DFT results

Task: estimate the DFT-PBEsol result for monoclinic HfO2 in P21/c (remark: doubtful: it includes the strain energy of another functional's geometry).
Answer: total energy relative to the CaF₂-type structure -60.17 meV per atom

Task: estimate the rigid-ion Morse (force field) result for ferroelectric orthorhombic ZrO2.
Answer: total energy relative to the CaF₂-type structure -17.92 meV per atom